First-principles data

| compound | theory | remark | thermochemical threshold at 0 K [eV] |
|---|---|---|---|
| gas-phase dissociative ionization e⁻ + GeCp2 → GeCp⁺ + Cp + 2 e⁻ | B2GP-PLYP-D3(BJ)//ωB97X-D3(BJ) | not checked against measurements | 7.90 |
| gas-phase dissociative ionization e⁻ + ZrCp(OH)2 → Zr(OH)2 + Cp⁺ + 2 e⁻ | r2SCAN-D4//ωB97X-D3(BJ) | not checked against measurements; a ground state's spin is unsure | 12.62 |
| the gas-phase dissociative ionization e⁻ + RuCp(SiH3)(CO)2 → RuCp(SiH3)(CO) + CO⁺ + 2 e⁻ | B2GP-PLYP-D3(BJ)//ωB97X-D3(BJ) | not checked against measurements | 16.05 |
| gas-phase dissociative electron attachment e⁻ + GeMe2I2 → GeMe2I⁻ + I | CCSD(T)//ωB97X-D3(BJ) | not checked against measurements | 0.61 |
| gas-phase TiCl3⁺ production via e⁻ + TiCl3(O2CH) → TiCl3⁺ + O2CH + 2e⁻ | ωB97M-V//ωB97X-D3(BJ) | not checked against measurements | 13.00 |
| dissociative ionization of gas-phase AsCl3 by electron impact to give AsCl2⁺ + Cl + 2e⁻ | PBE0-D3(BJ)//ωB97X-D3(BJ) | not checked against measurements | 11.82 |
| the gas-phase dissociative electron attachment e⁻ + InMe2(OPh) → InMe(OPh) + CH3⁻ | r2SCAN-D4//ωB97X-D3(BJ) | not checked against measurements | 2.51 |
| dissociative electron attachment to gas-phase NbOCl3 yielding NbOCl2⁻ + Cl | CCSD(T)//ωB97X-D3(BJ) | not checked against measurements; some of this molecule's thresholds have a large triples correction; a ground state's spin is unsure | 2.39 |